At the r2SCAN+U level, K2PuCl5 (space group Pnma) shows a mean atoms-in-molecules (AIM) basin volume for K of 20.9 Å3, a mean atoms-in-molecules (AIM) basin volume for Pu of 20.1 Å3 and a mean atoms-in-molecules (AIM) basin volume for Cl of 32.2 Å3.

At the DFT (r2SCAN) level, Tm3B5O12 (space group Pmna) shows a mean atoms-in-molecules (AIM) basin volume for Tm of 11.7 Å3, a mean atoms-in-molecules (AIM) basin volume for B of 1.2 Å3 and a mean atoms-in-molecules (AIM) basin volume for O of 11.7 Å3.